Simulation summary

Formula  System  Functional  Remark  ²⁷Al isotropic hyperfine coupling constant [MHz]  Axial part b of the aluminum-27 hyperfine interaction (A∥ = A_iso + 2b) [MHz]
α-Al2O3  Ni in an interstitial position (Ni_i), charge -1, spin 1/2, about C1 symmetry, nucleus: Al with 5 O at 1.83 to 2.07 Å and 1 Ni at 2.28 Å, 2.28 Å from the atom with the most spin  r2SCAN on HSE06 geometries  this charge is never the stable one; the isotropic part lacks core polarization  379  12.2
w-AlN  Ni atom occupying an Al lattice site (Ni_Al), charge 0, spin 3/2, about C3v symmetry, nucleus: Al with 4 N at 1.88 to 1.90 Å, 3.08 Å from the atom with the most spin, mean of 3 alike  DD-PBE0 on HSE06 geometries  the isotropic part lacks core polarization  -0.19  0.61